| compound | symmetry | method | result |
|---|---|---|---|
| Cs2Se8SrU3 | R3m, no. 160 | r2SCAN+rVV10 | 5p-projected electron count per Cs site in the occupied bands 6.0; occupied Cs 5p band center relative to the valence band maximum -9.02 eV; 6d-projected electron count per U site in the occupied bands 2.3; 5f-projected electron count per U site in the occupied bands 2.9; occupied U 5f band center relative to the valence band maximum -0.87 eV; 4p-projected electron count per Se site in the occupied bands 4.6 |
| CsEuF3 | Pm-3m | DFT-r2SCAN | 5p-projected electron count per Cs site in the occupied bands 5.9; occupied Cs 5p band center relative to the Fermi level -11.92 eV; 5d-projected electron count per Eu site in the occupied bands 0.7; occupied Eu 5d band center relative to the Fermi level -8.00 eV; 4f-projected electron count per Eu site in the occupied bands 6.9; occupied Eu 4f band center relative to the Fermi level -0.16 eV |
| AgFeLa3 | C2/m, no. 12 | DFT-r2SCAN | 4d-projected electron count per Ag site in the occupied bands 9.7; occupied Ag 4d band center relative to the Fermi level -5.20 eV |
| NiV2Se5 | Cmcm | r2SCAN+rVV10 | 3d-projected electron count per Ni site in the occupied bands 8.7; occupied Ni 3d band center relative to the Fermi level -2.45 eV; 3d-projected electron count per V site in the occupied bands 3.8; occupied V 3d band center relative to the Fermi level -2.44 eV; 4p-projected electron count per Se site in the occupied bands 4.4; occupied Se 4p band center relative to the Fermi level -3.36 eV |
| Pd2SiSm | Pnma, no. 62 | DFT-r2SCAN | 5d-projected electron count per Sm site in the occupied bands 2.1; occupied Sm 5d band center relative to the Fermi level -2.89 eV; 4d-projected electron count per Pd site in the occupied bands 9.3; occupied Pd 4d band center relative to the Fermi level -3.68 eV; 3p-projected electron count per Si site in the occupied bands 3.0; occupied Si 3p band center relative to the Fermi level -3.47 eV |
| Hf3Cu4 | I4/mmm | DFT-r2SCAN | 5d-projected electron count per Hf site in the occupied bands 3.2; occupied Hf 5d band center relative to the Fermi level -2.13 eV; 3d-projected electron count per Cu site in the occupied bands 9.7; occupied Cu 3d band center relative to the Fermi level -3.54 eV |
| ordered Mg0.5Zn0.5TeO3 | C2/c, no. 15 | DFT-r2SCAN | 2p-projected electron count per O site in the occupied bands 5.1; occupied O 2p band center relative to the valence band maximum -2.93 eV |
| Sb2ScZr2 | P4/mbm, no. 127 | DFT-r2SCAN | 5p-projected electron count per Sb site in the occupied bands 3.7; occupied Sb 5p band center relative to the Fermi level -3.59 eV |
| CaHgK2Sb2 | Ibam, no. 72 | r2SCAN+rVV10 | 5p-projected electron count per Sb site in the occupied bands 4.6; occupied Sb 5p band center relative to the valence band maximum -1.06 eV |
| AmNbO6Yb2 | Pc, no. 7 | DFT-r2SCAN | 5f-projected electron count per Am site in the occupied bands 6.7; occupied Am 5f band center relative to the Fermi level -0.35 eV; 4d-projected electron count per Nb site in the occupied bands 2.6; occupied Nb 4d band center relative to the Fermi level -6.55 eV; 2p-projected electron count per O site in the occupied bands 4.9; occupied O 2p band center relative to the Fermi level -5.26 eV |
| Na2MnF5 | P21/c | r2SCAN+U | 3d-projected electron count per Mn site in the occupied bands 4.8; occupied Mn 3d band center relative to the valence band maximum -3.46 eV; 2p-projected electron count per F site in the occupied bands 5.7; occupied F 2p band center relative to the valence band maximum -3.48 eV |
| C13H11CuN3O2S | P-1 | r2SCAN+rVV10 | 2p-projected electron count per N site in the occupied bands 3.7; occupied N 2p band center relative to the valence band maximum -4.59 eV; 1s-projected electron count per H site in the occupied bands 0.6; occupied H 1s band center relative to the valence band maximum -6.36 eV; 3p-projected electron count per S site in the occupied bands 4.3; occupied S 3p band center relative to the valence band maximum -1.86 eV |
| Y5BiSe4 | C2/m | r2SCAN+rVV10 | 4d-projected electron count per Y site in the occupied bands 2.2; 6s-projected electron count per Bi site in the occupied bands 1.5; occupied Bi 6s band center relative to the Fermi level -11.66 eV; 6p-projected electron count per Bi site in the occupied bands 3.9; occupied Bi 6p band center relative to the Fermi level -2.95 eV; 4p-projected electron count per Se site in the occupied bands 4.6 |
| AsLiO6Pu | P-1, no. 2 | DFT-r2SCAN | 6d-projected electron count per Pu site in the occupied bands 1.5; occupied Pu 6d band center relative to the valence band maximum -3.73 eV; 5f-projected electron count per Pu site in the occupied bands 4.8; occupied Pu 5f band center relative to the valence band maximum -1.66 eV; 4s-projected electron count per As site in the occupied bands 0.5; occupied As 4s band center relative to the valence band maximum -8.35 eV |
| Ba5In5Sn | P-6m2, no. 187 | DFT-r2SCAN | 5p-projected electron count per Ba site in the occupied bands 6.0; occupied Ba 5p band center relative to the Fermi level -14.25 eV; 5s-projected electron count per In site in the occupied bands 1.3; occupied In 5s band center relative to the Fermi level -5.21 eV; 5p-projected electron count per In site in the occupied bands 2.6; occupied In 5p band center relative to the Fermi level -2.14 eV |
| Al9La3Zn2 | Immm, no. 71 | DFT-r2SCAN | 3p-projected electron count per Al site in the occupied bands 2.2; occupied Al 3p band center relative to the Fermi level -3.09 eV |
| CuFePd4 | Cmmm, no. 65 | DFT-r2SCAN | 3d-projected electron count per Fe site in the occupied bands 6.3; occupied Fe 3d band center relative to the Fermi level -4.06 eV; 4d-projected electron count per Pd site in the occupied bands 9.4; occupied Pd 4d band center relative to the Fermi level -2.83 eV; 3d-projected electron count per Cu site in the occupied bands 9.7; occupied Cu 3d band center relative to the Fermi level -2.46 eV |
| Cl2H8N4Zn | C2/m, no. 12 | r2SCAN+rVV10 | 3p-projected electron count per Cl site in the occupied bands 5.7; occupied Cl 3p band center relative to the valence band maximum -1.31 eV |
| Zr3Co2RuGa3 | P-62m | DFT-r2SCAN | 4s-projected electron count per Ga site in the occupied bands 1.1; occupied Ga 4s band center relative to the Fermi level -6.97 eV; 4p-projected electron count per Ga site in the occupied bands 2.3; occupied Ga 4p band center relative to the Fermi level -2.83 eV |
| MnNbSe4Ti | P1, no. 1 | DFT-r2SCAN | 4p-projected electron count per Se site in the occupied bands 4.6; occupied Se 4p band center relative to the Fermi level -3.78 eV |
| NaAgS2O3·H2O | Pc, no. 7 | DFT-r2SCAN | 4d-projected electron count per Ag site in the occupied bands 9.9; occupied Ag 4d band center relative to the valence band maximum -2.93 eV; 1s-projected electron count per H site in the occupied bands 0.3; occupied H 1s band center relative to the valence band maximum -8.66 eV; 3p-projected electron count per S site in the occupied bands 3.0; occupied S 3p band center relative to the valence band maximum -4.34 eV |
| RhSb2 | Pnnm, no. 58 | DFT-r2SCAN | 4d-projected electron count per Rh site in the occupied bands 8.4; occupied Rh 4d band center relative to the Fermi level -2.83 eV; 5s-projected electron count per Sb site in the occupied bands 1.7; occupied Sb 5s band center relative to the Fermi level -9.47 eV; 5p-projected electron count per Sb site in the occupied bands 3.2; occupied Sb 5p band center relative to the Fermi level -3.24 eV |
| La12ZnSi5 | Immm | DFT-r2SCAN | 3p-projected electron count per Si site in the occupied bands 2.8; occupied Si 3p band center relative to the Fermi level -2.13 eV |
| CaMn3O12V4 | C2/m, no. 12 | r2SCAN+U | 3d-projected electron count per Mn site in the occupied bands 5.0; occupied Mn 3d band center relative to the Fermi level -4.82 eV; 3d-projected electron count per V site in the occupied bands 3.1; occupied V 3d band center relative to the Fermi level -3.52 eV; 2p-projected electron count per O site in the occupied bands 5.0; occupied O 2p band center relative to the Fermi level -4.81 eV |
| BaLaAuTe2Se | Cmcm | r2SCAN+rVV10 | 5p-projected electron count per Ba site in the occupied bands 6.0; occupied Ba 5p band center relative to the valence band maximum -13.31 eV; 5d-projected electron count per La site in the occupied bands 1.9; 4f-projected electron count per La site in the occupied bands 0.2; occupied La 4f band center relative to the valence band maximum -1.32 eV; 5d-projected electron count per Au site in the occupied bands 9.7 |
| sulvanite-type Cu3Te4V | - | r2SCAN+rVV10 | 5p-projected electron count per Te site in the occupied bands 4.5; occupied Te 5p band center relative to the valence band maximum -3.10 eV |
| Ga8InZn2 | Cm, no. 8 | DFT-r2SCAN | 3d-projected electron count per Zn site in the occupied bands 9.9; occupied Zn 3d band center relative to the Fermi level -7.91 eV; 5s-projected electron count per In site in the occupied bands 1.3; occupied In 5s band center relative to the Fermi level -4.56 eV; 5p-projected electron count per In site in the occupied bands 1.6; occupied In 5p band center relative to the Fermi level -3.93 eV |
| spinel Al2MgS4 | - | DFT-r2SCAN | 3p-projected electron count per Al site in the occupied bands 1.7; 3p-projected electron count per S site in the occupied bands 4.9; occupied S 3p band center relative to the valence band maximum -2.07 eV |
| Cs2O7Tl4 | P-31m, no. 162 | DFT-r2SCAN | 2p-projected electron count per O site in the occupied bands 5.0; occupied O 2p band center relative to the valence band maximum -1.55 eV |
| Ag2AsBiTe4 | P2/m, no. 10 | r2SCAN+rVV10 | 4s-projected electron count per As site in the occupied bands 2.0; occupied As 4s band center relative to the Fermi level -10.75 eV; 4p-projected electron count per As site in the occupied bands 3.0; occupied As 4p band center relative to the Fermi level -3.78 eV; 5s-projected electron count per Te site in the occupied bands 1.9; occupied Te 5s band center relative to the Fermi level -11.27 eV |
| CaLaMnNbO6 | Pc | r2SCAN+U | 5d-projected electron count per La site in the occupied bands 1.2; occupied La 5d band center relative to the valence band maximum -3.78 eV; 4f-projected electron count per La site in the occupied bands 0.2; occupied La 4f band center relative to the valence band maximum -2.77 eV; 3d-projected electron count per Mn site in the occupied bands 5.2; occupied Mn 3d band center relative to the valence band maximum -2.40 eV |
| Cu3La2PdZn4 | P-4m2, no. 115 | DFT-r2SCAN | 5d-projected electron count per La site in the occupied bands 2.6; occupied La 5d band center relative to the Fermi level -2.26 eV; 4f-projected electron count per La site in the occupied bands 0.2; occupied La 4f band center relative to the Fermi level -1.74 eV; 4d-projected electron count per Pd site in the occupied bands 9.5; occupied Pd 4d band center relative to the Fermi level -3.23 eV |